Computed values

Task: estimate the r²SCAN result for a free-standing 1.21 nm thick (110) film of Rh [Fm-3m] (9 atomic layers, 300 K, current along [1-10], by projection on atomic spheres) (remark: magnetic here, unlike the bulk, perhaps spuriously; functionals differ widely on its moments).
Answer: ballistic conductance projected onto layer 1 from the top, normalized to the total 11.8 %, ballistic conductance projected onto layer 2 from the top, normalized to the total 11.2 %, ballistic conductance projected onto layer 3 from the top, normalized to the total 10.7 %, ballistic conductance projected onto layer 4 from the top, normalized to the total 10.8 % and ballistic conductance projected onto layer 5 from the top, normalized to the total 11.0 %

Task: estimate the harmonic transition-state theory on rev-vdW-DF2 result for the RuCl(CO)2* → RuCl(CO)* + CO* step on ruthenium/silicon-terminated CsCl-type RuSi(110) (remark: this method missed its lab check on barriers).
Answer: log10 of the forward rate coefficient in s⁻¹ at 200 °C 4.3, log10 of the forward rate coefficient in s⁻¹ at 300 °C 5.7, log10 of the forward rate coefficient in s⁻¹ at 400 °C 6.7 and lg(k_rev/s⁻¹) at 300 °C, site-normalised, unit coverages 4.6

Task: estimate the PBE0-D3(BJ) on r2SCAN+rVV10 geometries result for the reaction Si-CH3 + H2 → Si-H + CH4 of one molecule with one Si-CH3 bond in organosilica glass (SiCOH) with Si:CH3 = 3:1 (model composition Si30C10O55H30) (single typical site: bond length 1.83 Å, Si under attack with 3 O and 1 C neighbors, departing C with 3 H and 1 Si neighbors and angles to the bond of 109°, 111° and 113°) (remark: the glass is a bond-switching model).
Answer: theoretical HOMO–LUMO gap at Γ of the initial molecule-free cell 8.08 eV, theoretical HOMO–LUMO gap of the reactant-complex cell at Γ 8.14 eV, theoretical band gap Eg at Γ for the transition structure 6.53 eV and theoretical HOMO–LUMO gap of the product cell at Γ 8.08 eV

Task: estimate the r²SCAN result for a Zn atom (with a share of the trapped electrons; neighbours O at 1.91, 2.00 and 2.36 Å; nearest metal Zn at 2.50 Å; 1.67 Å from the defect) at an O vacancy holding one H (charge -1; as H on metal; the missing O was bonded to 1 In, 1 Ga and 2 Zn; nearest metals Zn at 1.7 Å, Zn at 1.8 Å, Ga at 1.8 Å, In at 2.6 Å and Zn at 3.3 Å) in amorphous InGaZnO4 (cooled at 270 K/ps) (remark: a learned potential made the glass; it may ionize in a larger cell; metals trap two of the electrons, and in HSE06 such forms are almost never as stable as charge +1).
Answer: ns(defect) − ns(no defect) within the same atom's sphere 0.10

Q: What does optB88-vdW//rev-vdW-DF2 give for CrB-type TaB (remark: not checked against measurements)?
A: The Gibbs energy of formation, harmonic approximation, 200 °C is -0.752 eV per atom, the Gibbs energy of formation, harmonic approximation, 300 °C is -0.748 eV per atom and the Gibbs energy of formation, harmonic approximation, 400 °C is -0.744 eV per atom.

Task: estimate the B2GP-PLYP-D3(BJ)//ωB97X-D3(BJ) result for the gas-phase dissociative electron attachment e⁻ + TiH → Ti + H⁻ (remark: not checked against measurements; a ground state's spin is unsure).
Answer: thermodynamic threshold energy at 0 K 1.59 eV

Q: What does LAK ΔSCF on r2SCAN geometries give for an O atom (neighbours Zn at 1.94 Å (which has 3 O), Zn at 1.95 Å (4 O), In at 2.10 Å (6 O), Zn at 2.16 Å (4 O); 2.48 Å from the defect) at interstitial H (charge -1; as H on metal; nearest metals Zn at 1.7 Å, Zn at 1.8 Å, Zn at 2.5 Å, Zn at 2.6 Å and Zn at 3.0 Å) in amorphous oxide of In and Zn in the atomic ratio 1:3 (remark: not checked against measurements; a learned potential made the glass; usually not the lowest form at this charge; includes a lasting rearrangement of the glass; without the cell's charged background, about 0.2 eV higher per unit of positive charge)?
A: The O 1s chemical shift in binding energy, referenced to the average of all O sites in the defect-free film is -0.49 eV.

Task: estimate the optB88-vdW//rev-vdW-DF2 result for CpH adsorbed on Al-terminated θ-CuAl2(001) (remark: the same calculation in rev-vdW-DF2 missed its lab check on binding energies).
Answer: adsorption free energy in the harmonic approximation at 200 °C and 10 Pa -0.21 eV, adsorption free energy in the harmonic approximation at 300 °C and 10 Pa 0.07 eV and adsorption free energy in the harmonic approximation at 400 °C and 10 Pa 0.34 eV